DFT results

We ran rigid-ion Morse (force field) on Mg2TiSnO6 (R3, no. 146) (-3.6% biaxial strain in the (10-10) plane, other dimensions held) and found that its strain energy is 35.58 meV per atom and its average of the two in-plane principal stresses (tension taken as positive) is -15.73 GPa.
When Y3SiN4Br (P-43m, no. 215) is calculated with HSE06@PBE, the theoretical electronic band gap is 3.11 eV.
We ran PBEsol on NiW2 (Fm-3m, no. 225) and found that its cell volume per atom is 15.5 A^3/atom.
When Hg2Sb2O5 (P-3m1, no. 164) is calculated with rev-vdW-DF2, the density ρ is 8.784 g cm⁻³, the average distance from each atom to its closest neighbor is 2.355 Å, the lattice parameter a is 3.504 Å, the unit cell dimension c is 12.88 Å and the mean distance between the mercury site and the 6 closest atoms is 2.474 Å.
We ran LDA on MoReSe4 (P-6m2, no. 187) and found that its cell volume per atom is 19.4 A^3/atom.
When ordered Mg0.5Zn0.5SnO2 (P4mm, no. 99) is calculated with HSE06@PBE, the theoretical electronic band gap is 1.93 eV.
When a two-dimensional structure of ordered NbTe0.75S0.25Se (+3.2% uniaxial strain along a shortest lattice vector) is calculated with PBE (remark: doubtful), the work function φ is 4.90 eV.
When NaLiC2 (Imm2) (+1% biaxial strain in the (010) plane) is calculated with PBE, the theoretical lowest direct band-gap energy E_dir is 3.526 eV.
When a two-dimensional structure of ordered PbS0.5Se0.5 is calculated with PBEsol, the average distance from each atom to its closest neighbor is 2.722 Å, the distance between the outermost atomic planes is 2.773 Å, the lattice parameter a is 4.249 Å, the b is 4.256 Å and the Pb-site bond distance averaged over the first neighbor shell is 2.918 Å.
When Rb5AgTe3 (P-62m) (at 4 GPa) is calculated with PBE+D3(BJ), the CBM effective mass is 0.22 m₀.
We ran MACE-MPA-0 (machine-learned potential) on Y2GaSn2As (Amm2, no. 38) (-2.4% uniaxial strain along [100]) and found that its cell volume per atom is 23.7 A^3/atom.
We ran LDA on CSi3 (P-4m2, no. 115) (at 6 GPa) and found that its theoretical electronic band gap is 0.00 eV.
When Ti4MoC5 (R-3m, no. 166) is calculated with SCAN (remark: doubtful: it includes the strain energy of another functional's geometry), the ΔH_f is -0.83 eV atom⁻¹.
We ran GFN1-xTB (tight binding) on CuPt-ordered GaAlAs2 (R3m) (-3% uniaxial strain along [1-100]) and found that its cell volume per atom is 22.5 A^3/atom.
We ran MACE-MPA-0 (machine-learned potential) on ZnAlC (F-43m, no. 216) and found that its cell volume per atom is 12.2 A^3/atom.
When MoRu3 (P3m1, no. 156) (+3% uniaxial strain along [0001], other dimensions held) is calculated with r2SCAN, the average distance from each atom to its closest neighbor is 2.702 Å, the shortest Mo–neighbor distance in the first coordination shell is 2.727 Å and the first-shell Mo bond distance (max.) is 3.044 Å.